First-principles data

NbCdLiO₄ in Cmcm / DFT-r2SCAN / formation energy -2.30 eV per atom
CaSr₂F₆ in Immm / DFT-r2SCAN / formation energy -4.23 eV per atom
Cu₃CeRb₂F₁₂ in R3̄m / r²SCAN+U / formation energy -2.72 eV per atom
OsBe4Si in F-43m / DFT-r2SCAN / formation energy -0.35 eV per atom
NpU₂N₆ in C2/m / DFT-r2SCAN / formation energy -1.42 eV per atom
Pt₁₃Co₃ in Amm2 / DFT-r2SCAN / formation energy -0.02 eV per atom
C₁₇H₁₂Cl₂FeO in P1̄ / r²SCAN+rVV10 / formation energy -0.04 eV per atom
C₁₄H₂₈N₄O₁₈S₂V₂ in P1̄ / r²SCAN+rVV10 / formation energy -0.80 eV per atom
La2Ir3Al5 in Ibam / DFT-r2SCAN / formation energy -0.88 eV per atom
KBaInSb2 in C2/m / r²SCAN+rVV10 / formation energy -0.73 eV per atom
InBaGe₂S₆ in C2/c / r²SCAN+rVV10 / formation energy -0.87 eV per atom
PbK₂SeS in P2₁/m / r²SCAN+rVV10 / formation energy -1.04 eV per atom
CuAu5Ga4 in C2/m / DFT-r2SCAN / formation energy -0.14 eV per atom
KNaPuSe3 in P21/m / r²SCAN+rVV10 / formation energy -1.52 eV per atom
GaPd₃Sr₆ in P2₁/m / DFT-r2SCAN / formation energy -0.43 eV per atom
Ir₂LaSi in Cmcm / DFT-r2SCAN / formation energy -1.07 eV per atom
Au₆PtPd₂ in C2/m / DFT-r2SCAN / formation energy -0.02 eV per atom
Ga₂GeV₁₂S₂₄ in Imm2 / DFT-r2SCAN / formation energy -1.10 eV per atom
YCu3P2 in P-3m1 / DFT-r2SCAN / formation energy -0.65 eV per atom
SrMg3Ga2 in Immm / DFT-r2SCAN / formation energy -0.26 eV per atom
NaAuC2 in P4/mmm / DFT-r2SCAN / formation energy 0.19 eV per atom
La2Mg3Al in R-3m / DFT-r2SCAN / formation energy -0.24 eV per atom
RuTl₃Na₂O₆ in C2/m / DFT-r2SCAN / formation energy -1.08 eV per atom
Ni₄Sc₅Si₆ in Immm / DFT-r2SCAN / formation energy -0.88 eV per atom
Pd₁₆Se₇ in I4̄3m / DFT-r2SCAN / formation energy -0.23 eV per atom
half-Heusler SnPtU / DFT-r2SCAN / formation energy -0.77 eV per atom
PdNi₄CeH₇ in F4̄3m / DFT-r2SCAN / formation energy -0.28 eV per atom
La2In5Ge in Pbam / DFT-r2SCAN / formation energy -0.56 eV per atom
Al₈Ga₂V in C2/m / DFT-r2SCAN / formation energy -0.05 eV per atom
Al2W3O12 in Pbcn / DFT-r2SCAN / formation energy -2.59 eV per atom
Ra2EuMoO6 in Fm-3m / DFT-r2SCAN / formation energy -2.87 eV per atom
TlHPO3 in P21/c / DFT-r2SCAN / formation energy -1.63 eV per atom